Computed values

With r²SCAN, we obtain for an O atom (bonded to 1 In and 3 Zn; 2.87 Å from the defect) at interstitial H (charge -1; as H on metal; nearest metals Zn at 1.6 Å, In at 1.8 Å, Ga at 2.5 Å, Zn at 3.0 Å and In at 3.2 Å) in non-crystalline InGaZnO₄ formed by cooling at 270 kelvin per picosecond (remark: such values missed their lab check; a learned potential made the glass; usually not the lowest form at this charge) a NQCC C_Q for ¹⁷O of 1.37 MHz and a η (EFG) of 0.29.